DFT results

r²SCANh gives MgGeN2 (space group I-42d) a formation energy of -0.71 eV per atom.

r²SCAN+D4 predicts that gallium telluride (Ga2Te5) (space group I4/m, tetragonal) has a formation energy of -0.29 eV per atom.

r²SCAN predicts that AcCdInO4 (space group C2/c) has a formation energy of -2.30 eV per atom.

r²SCAN+rVV10 gives Pb2InO3Br (space group P2221) a formation energy of -1.42 eV per atom.